Calculations on O in-diffusion at Si-terminated tetragonal WSi₂(112) (initial state: most stable surface site, final state: most stable subsurface site down to 2.15 Å, moving atom: the most weakly adsorbed of 8 O per cell (9.7 nm⁻²), others remain adsorbed) with RPBE on rescaled rev-vdW-DF2 geometries (remark: not checked against measurements; the layer reconstructs the surface, and other reconstructions may be lower) yield an overall barrier (without zero-point energy) of 2.03 eV. With r²SCAN ΔSCF on r²SCAN+rVV10 geometries, we obtain for a C atom (in a molecule with no bond to the surface; bonded to H and 2 C; one of 5 alike) of intact adsorbed benzaldehyde on amorphous SiO2 with 4.1 Si-CH3 per nm² (coverage 0.69 per nm²) (remark: its lab check passed, but had no case like this; one small patch, and a learned potential made the glass; at best metastable, as a reacted form is lower) a core-level C 1s binding energy (from the vacuum level of the adsorbate-free surface, calibrated to one measured line) of 289.67 eV.